According to SevenNet-l3i5 (machine-learned potential), CoPd3Ni2 (space group C2/m) (-4.5% uniaxial strain along [001]) has a volume of 13 Å³ per atom. At the GGA-PBE level, InGaNAs (space group No. 160) shows a volume of 20 Å³ per atom.